First-principles data

With DD-PBE0 on HSE06 geometries, we obtain for a H–Li defect pair (H$_{i}$–Li$_{Mg}$) in rocksalt MgO (charge -1, spin 1/2, about C3v symmetry, nucleus: H with 1 Li at 1.69 Å, 3 O at 1.90 Å and 3 Mg at 1.97 Å, part of the defect and with the most spin) (remark: this charge is never the stable one) an isotropic ¹H hyperfine coupling a of 1233 MHz, an axial ¹H hyperfine coupling b (A∥ = a + 2b) of 7.11 MHz and a net spin on the atom (in its Voronoi cell) of 0.542 electrons.

With PBEsol on HSE06 geometries, we obtain for a vacancy of Al next to interstitial H in theta-Al2O3 in C2/m (charge -1, spin 1/2, on the Al site with 4 O at a mean 1.77 Å, about Cs symmetry, nucleus: H with 1 O at 0.97 Å, part of the defect, 6.23 Å from the atom with the most spin) an isotropic ¹H hyperfine coupling a of -0.04 MHz, an axial ¹H hyperfine coupling b (A∥ = a + 2b) of 0.40 MHz and a net spin on the atom (in its Voronoi cell) of 0.000 electrons.